First-principles data

According to r2SCAN+rVV10, a free-standing (001) slab of polar orthorhombic (Pca21) Hf0.5Zr0.5O2 with 6 cation layers ([001] polar axis, Hf and Zr on alternating atomic planes, pristine surfaces identified by the unrelaxed slab's polarization) (remark: this method missed its lab check; the film left that phase as it relaxed, and what it became depends on the search) has an expansion (+) or contraction (−) of the 1–2 cation layer spacing relative to bulk (numbering starts at the face the polarization points toward) of 7.5 %, an expansion (+) or contraction (−) of the 2–3 cation layer spacing relative to bulk (numbering starts at the face the polarization points toward) of 4.1 %, an expansion (+) or contraction (−) of the 3–4 cation layer spacing relative to bulk (numbering starts at the face the polarization points toward) of 4.7 %, an expansion (+) or contraction (−) of the 4–5 cation layer spacing relative to bulk (numbering starts at the face the polarization points toward) of 4.8 % and an expansion (+) or contraction (−) of the 5–6 cation layer spacing relative to bulk (numbering starts at the face the polarization points toward) of 5.1 %.
According to r2SCAN+rVV10, a freestanding HfO2 membrane with (110) faces and 6 cation layers, derived from the tetragonal P42/nmc polymorph (top and bottom surfaces each with 1 O swapped for as many NH per 26 Å², Miller indices of the 3.6 × 3.6 × 5.2 Å cell) (remark: not checked against measurements; the film left that phase as it relaxed, and what it became depends on the search) has an interlayer relaxation between cation layers 1 and 2 relative to the bulk (numbered from the surface, averaged over both faces) of 2.8 %, an interlayer relaxation between cation layers 2 and 3 relative to the bulk (numbered from the surface, averaged over both faces) of 3.5 % and an interlayer relaxation between cation layers 3 and 4 relative to the bulk (numbered from the surface, averaged over both faces) of 3.3 %.
According to r2SCAN+rVV10, a free-standing (010) slab of polar orthorhombic (Pca21) ZrO2 with 6 cation layers (c is the polar axis, O adatoms bound as peroxide, 1 per 27 Å² on each surface) (remark: not checked against measurements) has an interlayer relaxation between cation layers 1 and 2 relative to the bulk (numbered from the surface, averaged over both faces) of 8.5 %, an interlayer relaxation between cation layers 2 and 3 relative to the bulk (numbered from the surface, averaged over both faces) of -0.3 % and an interlayer relaxation between cation layers 3 and 4 relative to the bulk (numbered from the surface, averaged over both faces) of 0.3 %.